formula; symmetry; system; theory; remark; result
monoclinic Al7InN8; Cm, #8; Gd_In, alloy with ordered site occupancies; DFT-HSE06; -; "distance between Gd and its nearest neighbor N in the +1 charge state 2.15 Å; off-center displacement of Gd (charge state +1) 0.15 Å; distance between Gd and its nearest neighbor N in the 0 charge state 2.17 Å; off-center displacement of Gd (charge state 0) 0.03 Å"
β-Si3N4; -; Gd_Si; DD-RSH-CAM; this charge state isn't settled; "distance between Gd and its nearest neighbor N in the +2 charge state 2.25 Å; off-center displacement of Gd (charge state +2) 2.28 Å; distance between Gd and its nearest neighbor N in the +1 charge state 2.23 Å; off-center displacement of Gd (charge state +1) 2.16 Å; distance between Gd and its nearest neighbor N in the 0 charge state 2.22 Å; off-center displacement of Gd (charge state 0) 2.16 Å"
Si2CN4; Aea2; Gd on Si's site; DD-RSH-CAM; -; "distance between Gd and its nearest neighbor N in the +3 charge state 2.21 Å; off-center displacement of Gd (charge state +3) 2.30 Å; distance between Gd and its nearest neighbor N in the 0 charge state 2.22 Å; off-center displacement of Gd (charge state 0) 0.97 Å; distance between Gd and its nearest neighbor N in the -1 charge state 2.23 Å; off-center displacement of Gd (charge state -1) 0.68 Å"